Simulation summary

Crystal & System & Theory & Length of the new Hf-O bond in the product [Å] \\
\hline
(OH + H)/Si(100)-(2×1) (1 OH and 1 H per dimer, all OH on the same side of the row) & reaction O-H* + HfCp(NMe2)3 → O-Hf(NMe2)3* + CpH (HfCp(NMe2)3 = (cyclopentadienyl)tris(dimethylamido)hafnium), simulation cell cross-section 1.18 nm² & r2SCAN+rVV10 & 1.94 \\